Within BEEF-vdW, tetragonal CuNb$_5$ [P4/mmm] is found to have a D(E) averaged from about 0.2 eV below to about 0.2 eV above E$_F$ of 1.068 states/eV per atom.
Within DFT-r2SCAN, tetragonal PbK$_2$Br$_6$ [I4/m] is found to have a calculated minimum direct band gap of 0.995 eV.
Within r2SCAN+D4, tetragonal Mg$_4$RbSb$_3$ [P4/mmm] (uniaxially strained by +1% along [001]) is found to have an average volume per atom of 31 A^3/atom.
Within PET-OMat-S (machine-learned potential), cubic Ga$_2$Rh [Fm$\bar{3}$m] (constrained to the RhSn$_2$ lattice) is found to have a G$_{Hill}$ of 22.37 GPa, an E$_{Hill}$ of 48.72 GPa, an elastic constant C$_{11}$ of 45.63 GPa, an elastic constant C$_{12}$ of 6.81 GPa, an elastic constant C$_{44}$ of 24.60 GPa and a ν (Hill average) of 0.089.
tetragonal VNaCs$_2$ClF$_5$ [I4mm] was studied in DFT-HSE06, where its calculated E$_g$ equals 3.7 eV.
Within DFT-PBEsol, Co2NiIn [P4/mmm] (remark: without LO-TO splitting) is found to have an ω$_{max}$(Γ) of 261 1/cm.
monoclinic HgN$_4$H$_8$Cl$_2$ [C2/m] was studied in DFT-PBEsol, where its electron effective mass equals 1.18 m0.
hexagonal WZrN$_2$ [P$\bar{6}$] was studied in TPSS, where its heat of formation equals -1.0 eV/atom.